Simulation summary

At the r2SCAN+rVV10 level, antipolar orthorhombic (Pbca) Hf0.5Zr0.5O2 with Ga on 6.25% of the cation sites and compensating vacancies on 1.56% of the O sites (clamped to the polar phase's (001) plane at -3% biaxial strain, in its own lowest orientation, one quasi-random Hf15Zr15Ga2O63 cell) (remark: not checked against measurements) shows a theoretical E_gap (counting any defect levels) of 4.03 eV.
At the RPBE on rescaled PBEsol geometries level, the step edge parallel to [1-11] between (110) terraces of tungsten [Im-3m, No. 229] (non-reconstructed (4 3 -1) vicinal slab, 1 ML step height, 9.0 Å terrace width) (remark: the same calculation in r2SCAN+rVV10 missed its lab check) shows an energy to form one repeat length of step edge of 481 meV and a step energy per unit length of 173.7 meV/Å.
At the transition-state theory on r2SCAN+rVV10 level, the reaction C3H7ClSi* → C3H7* + ClSi* at a full inhibitor layer of trichloro(propyl)silane (bound by Si(nPr)Cl3 → SiC3H7Cl* + 2 Cl*; 1.3 per nm²) on clean (0001) surface of ruthenium (supercell area of 1.57 nm²) (remark: this method missed its lab check on layers' densities and losses; a higher saddle may lie on the way; an unconfirmed saddle; the products may lie far above their lowest places; with estimated vibrations) shows a log10(k_−1/s⁻¹) for the reverse step at 250 °C of 8.4.
According to r2SCAN+rVV10, Ruddlesden-Popper Sr2TiO4 with 1 Zr for Ti in 4 formula units (stress-free, space group P4/m, the ideal Ruddlesden-Popper cell's axes a ≤ b) (remark: not checked against measurements) has a unit-cell dimension a of 3.916 Å, a unit cell parameter b of 3.916 Å, a c-axis length of 12.703 Å, a volume per f.u. of 97.38 Å3 and an average inter-octahedral bond angle at the shared anions of 171.3 °.
According to r²SCAN, a Zn atom (neighbours O at 1.89, 2.06, 2.17 and 2.19 Å; nearest metal Zn at 2.96 Å; 4.45 Å from the defect) at an O vacancy (charge +1; the missing O was bonded to 3 In and 1 Ga; nearest metals In at 1.5 Å, In at 2.1 Å, In at 2.4 Å, Ga at 2.8 Å and In at 3.6 Å) in amorphous InGaZnO4 (cooled at 270 K/ps) (remark: not checked against measurements; a learned potential made the glass; the isotropic part lacks core polarization; this form is never the stable one in HSE06) has an a_iso(⁶⁷Zn) of 19.3 MHz, a principal ⁶⁷Zn HFCC (smallest in magnitude) of 18.6 MHz, a ⁶⁷Zn HFC tensor principal value of intermediate magnitude of 19.0 MHz and a largest-magnitude ⁶⁷Zn A-tensor principal component of 20.2 MHz.
According to PBEsol on rescaled r2SCAN geometries, a freestanding 0.71 nm (100) film of cobalt disilicide [Fm-3m, No. 225] (5 atomic layers, Si-terminated on both sides, T = 300 K, transport along [011]) (remark: not checked against measurements) has a G_ball/W of 6.78 G₀/nm, a ballistic conductance per unit cross-sectional area of 0.742 ×10¹⁵ S/m², an area-normalized ballistic conductance relative to bulk of 0.922 and a conductivity relative to bulk at the same constant relaxation time of 0.778.
According to PBE0-D3(BJ)//ωB97X-D3(BJ), gaseous SiCpH3 (name: (cyclopentadienyl)silane) (remark: not checked against measurements) has an IP_vert of 8.39 eV and an adiabatic ionization energy of 8.06 eV.
At the r2SCAN+rVV10 level, aluminum-doped wurtzite Ga0.75Sc0.25N (8.33% of cation sites) (zero external stress, single Ga32Sc12Al4N48 SQS cell, lowest-lying free (unconstrained) switching path found, 48-f.u. cell) (remark: not checked against measurements) shows a ΔE_sw (switching barrier) of 91.8 meV per formula unit.
According to ωB97M-V//r2SCAN+rVV10, CoCp(CO)2 adsorbed on amorphous SiO2 with 4.1 OH per nm² (coverage 0.69 per nm², intact) (remark: the same calculation in r2SCAN+rVV10 missed its lab check; one small patch, and a learned potential made the glass; the surface is metastable, as it has a lower form) has an adsorption energy (negative if bound) of -0.85 eV.
According to r2SCAN ΔSCF on r2SCAN+rVV10 geometries, a surface Al atom (bonded to F and 4 O, and to F of the adsorbate; 3.3 Å below the adsorbate-free surface's top heavy atom) beside intact adsorbed BF3 on Al2O3 (amorphous, 7.2 surface F per nm²) (adsorption density 0.90 nm⁻²) (remark: its lab check passed, but had no case like this; one small patch, and a learned potential made the glass; the surface is metastable, as it has a lower form; its calibration, in a metal, may not carry over; a bond of the surface opens) has an E_B(Al 2p3/2) (adsorbate-free surface E_vac = 0, calibrated to one experimental line) of 81.57 eV.
At the DD-RSH-CAM level, substitutional Cr on the Y site (Cr_Y) in YAl3N4 [Cm, No. 8] (atomically ordered alloy) (remark: a charge may not be stable; this method missed its lab check) shows an upper limit of the stable charge-state range of 2 e.
According to HSE06 on r2SCAN+rVV10 geometries, t-phase (P42/nmc) ZrO2 with Ge dopants on 6.25% of cation sites filling adjacent cation planes in turn, planes normal to c in the polar phase (σ = 0, Zr30Ge2O64 supercell) (remark: not checked against measurements) has a theoretical E_gap (counting any defect levels) of 5.79 eV.
At the rev-vdW-DF2 level, the reaction CHCC* → CCC* + H* on Mo(111) (remark: this method missed its lab check) shows an activation energy from the adsorbed reactant of 1.24 eV.
According to r2SCAN+rVV10//rev-vdW-DF2, CH on the Ni/Si-terminated NiSi(010) surface (b < a < c setting) (remark: the same calculation in rev-vdW-DF2 missed its lab check) has an E_form using CH4 gas and H2 gas as references of 0.85 eV.
At the HSE06 on r2SCAN geometries level, an O atom (bonded to 2 Ga and 1 Zn at 1.84 to 2.03 Å) in amorphous mixed oxide of indium, gallium and zinc in the atomic proportions 3:1:1 (melt-quench model no. 1, without defects) (remark: such values missed their lab check; a learned potential made the glass; the sign means little, as η is near 1) shows a ¹⁷O QCC (C_Q) of 3.84 MHz.
According to detailed balance with unit sticking on r2SCAN+rVV10//rev-vdW-DF2, C2H2 on the mixed aluminum/cobalt-terminated CoAl (110) surface (remark: the same calculation in rev-vdW-DF2 missed its lab check on binding energies; the slab's lower magnetic state isn't used) has a common logarithm of the desorption rate coefficient k_des in s⁻¹ at 200 °C of -19.4, a common logarithm of the desorption rate coefficient k_des in s⁻¹ at 300 °C of -13.1 and a common logarithm of the desorption rate coefficient k_des in s⁻¹ at 400 °C of -8.6.
According to r2SCAN+rVV10//rev-vdW-DF2, CH3CH(CH3)NCHCHNC(CH2)CH3 on the mixed aluminum/nickel-terminated NiAl (110) surface (remark: the same calculation in rev-vdW-DF2 missed its lab check on binding energies) has a Gibbs adsorption energy within the harmonic approximation at 200 °C and 10 Pa of -1.41 eV, a Gibbs adsorption energy within the harmonic approximation at 300 °C and 10 Pa of -1.06 eV and a Gibbs adsorption energy within the harmonic approximation at 400 °C and 10 Pa of -0.72 eV.
According to r²SCAN, gallium nitride [P63mc, No. 186] (wurtzite, (11-20)[0001] shear, all other stress components relaxed) has a true shear stress at a shear strain of 1.4% of 1.34 GPa, a true shear stress at a shear strain of 3.5% of 3.38 GPa, a true shear stress at a shear strain of 7% of 6.75 GPa, a true shear stress at a shear strain of 10.5% of 10.1 GPa, a true shear stress at a shear strain of 14% of 13.4 GPa and a true shear stress at a shear strain of 17.5% of 16.6 GPa.
According to DD-PBE0 on HSE06 geometries, the vacancy–N complex (Va_As–N_As) in zinc blende gallium arsenide (charge 0, spin 1/2, about C1 symmetry, nucleus: As with 4 Ga at 2.43 to 2.56 Å, 2.56 Å from the atom with the most spin) (remark: this charge is never the stable one; the isotropic part lacks core polarization) has an isotropic hyperfine coupling to arsenic-75 of 153 MHz and an axial component T of the As-75 hyperfine tensor (A∥ = a_iso + 2T) of 20.9 MHz.
According to HSE06 on r2SCAN geometries, an In atom (bonded to 5 O; 3.93 Å from the defect) at an O vacancy (charge 0; the missing O was bonded to 4 In; nearest metals In at 1.8 Å, In at 2.0 Å, In at 2.6 Å, In at 3.0 Å and In at 3.7 Å) in a-In2O3 (remark: such values missed their lab check, which had only other elements; a learned potential made the glass; it may ionize in a larger cell) has a ¹¹⁵In quadrupole coupling C_Q (eQV_zz/h) of -264 MHz.
At the LAK ΔSCF on r2SCAN geometries level, an In atom (neighbours O at 2.17, 2.23, 2.23, 2.25 and 2.29 Å; H at 1.86 Å; nearest metal In at 3.19 Å; 1.86 Å from the defect) at an O vacancy holding two H (charge 0; as two H on metals; the missing O was bonded to 4 In; nearest metals In at 2.1 Å, In at 2.2 Å, In at 2.6 Å, In at 2.6 Å and In at 3.5 Å) in amorphous In-Ga oxide (In:Ga = 2:1) (remark: not checked against measurements; a learned potential made the glass) shows an In 3d core-level binding energy shift relative to the In average in the defect-free film of 0.21 eV.
At the HSE06 on r2SCAN geometries level, an O atom (bonded to 1 In, 1 Ga and 1 Zn; 2.87 Å from the defect) at an O vacancy holding one H (charge +1; as H on metal; the missing O was bonded to 2 In, 1 Ga and 1 Zn; nearest metals In at 2.1 Å, In at 2.2 Å, Ga at 2.2 Å, Zn at 2.6 Å and Zn at 3.6 Å) in amorphous In-Ga-Zn oxide (In:Ga:Zn = 1:3:2) (remark: such values missed their lab check; a learned potential made the glass) shows a ¹⁷O QCC (C_Q) of 4.75 MHz.
At the HISS level, interstitial H in non-crystalline In-Zn oxide of metal ratio In:Zn = 1:1 (remark: a learned potential made the glass; not checked against measurements; some of its traps are shallow in r2SCAN, and may ionise in a larger cell) shows a sample-to-sample standard deviation of the ε(+1/-1) charge transition level, each charge state at its most stable site of 0.27 eV.
At the ωB97M-V/SMD//B3LYP-D4 level, the aqueous cleavage of the Si-Si bond of Si(SiH3)(OH)2-SiH3 (a cluster model of silicon) by water (helped by NH3) (3 further explicit waters, etchant at 1 mol/L, associative path) (remark: this method missed its lab check; in ωB97M-V/SMD it lies below a neighboring minimum, so is no barrier from that side) shows a G(TS2) − G(separated reactants) for Si–Si cleavage with H transfer at 25 °C of 41.3 kJ mol⁻¹.
At the HSE06 + Boltzmann transport with a constant relaxation time level, Lu5Au2Te2 [Cmce] (r2SCAN structure, axes b < c < a) (remark: the same calculation in r2SCAN missed its lab check on Hall coefficients for a constant mean free path; without dispersion, so weakly bound layers or chains may lie too far apart; so anisotropic that a polycrystal's value can lie far from the mean) shows an ordinary low-field Hall coefficient R_H for B ∥ a at 295 K (negative for electrons) of -0.767 ×10⁻¹⁰ m³/C, a low-field Hall coefficient R_0 for H ∥ b at T = 295 K of -10.8 ×10⁻¹⁰ m³/C, a low-field ordinary Hall coefficient R_H at 295 K for B ∥ c of 20.0 ×10⁻¹⁰ m³/C and a direction-averaged initial slope dρ_H/dB of the ordinary Hall resistivity at 295 K (negative if electron-like) of 2.82 ×10⁻¹⁰ m³/C.
At the PBE0-D3(BJ)//ωB97X-D3(BJ) level, the gas-phase dissociative electron attachment e⁻ + TeH(SiH3) → TeH⁻ + SiH3 (remark: not checked against measurements) shows an E_th (thermochemical, 0 K) of 0.64 eV.
According to r2SCAN+rVV10, the band of the twist of NH2 bonded to Hf and Si (mixed with the rock of NH2 bonded to Hf and Si; 2 modes per cell) at the reacting site after the step N-H* + Hf(OMe)4 → N-Hf(OMe)3* + MeOH on β-Si3N4(0001) (NH2: 6.0 nm⁻², NH: 6.0 nm⁻²) (simulation cell of 1.5 nm²) (remark: not checked against measurements; the product may have lower forms) has an out-of-plane IR intensity per cell of 8.6 km/mol.
At the a collision-limit estimate on CCSD(T)//PBE0-D3(BJ) level, the gas-phase reaction AlMe3(PH3) → AlMe3 + PH3 (remark: not checked against measurements; at the collision or kT/h limit) shows a maximum possible log10 k∞ at 300 °C, k∞ in s⁻¹ of 13.1.
According to rev-vdW-DF2, a 5-layer stack of WS2 in AbA BcB CbC AcA CaC stacking (stacking listed bottom to top, anions in uppercase) (remark: not checked against measurements) has a vdW gap d_vdW between layers 1 and 2 from the bottom (atomic plane to atomic plane) of 3.051 Å, a vdW gap d_vdW between layers 2 and 3 from the bottom (atomic plane to atomic plane) of 3.055 Å, a vdW gap d_vdW between layers 3 and 4 from the bottom (atomic plane to atomic plane) of 3.050 Å and a vdW gap d_vdW between layers 4 and 5 from the bottom (atomic plane to atomic plane) of 3.056 Å.
At the HSE06 level, interstitial H in diamond cubic Si [Fd-3m] (in its lowest form at each charge) shows a CTL (+1/-1) referenced to the valence band edge, cell volume changed hydrostatically by -1.5% of 0.740 eV, a CTL (+1/-1) referenced to the valence band edge, cell volume changed hydrostatically by +1.5% of 0.823 eV, a thermodynamic transition level +1/-1 above the valence band edge for -2% biaxial strain on (001), in the most stable defect orientation of 0.612 eV, a thermodynamic transition level +1/-1 above the valence band edge for +2% biaxial strain on (001), in the most stable defect orientation of 0.679 eV, a (+1/-1) charge transition level above the VBM at -1% strain under uniaxial stress along [110], most favorable defect orientation of 0.696 eV and a (+1/-1) charge transition level above the VBM at +1% strain under uniaxial stress along [110], most favorable defect orientation of 0.763 eV.
According to r2SCAN-D4//ωB97X-D3(BJ), gaseous ZrCpBr2⁻ (triplet, anion of: dibromo(cyclopentadienyl)zirconium) (remark: the singlet is spin-contaminated, so the true gap may differ much; a ground state's spin is unsure) has a triplet-to-singlet electronic energy change of 0.15 eV.
According to LAK on r2SCAN geometries, SnO2 (P42/mnm) with Ti on 3.12% of the Sn sites (8.6×10²⁰ cm⁻³) (periodic array of neutral dopants, at the undoped r2SCAN lattice, no spin-orbit coupling) (remark: not checked against measurements) has a scattering potential of the dopant for conduction electrons (product of cell volume and r.m.s. matrix element, wave vector change 0.66 Å⁻¹, 1.28 eV from the band edge) of 65 eV Å³.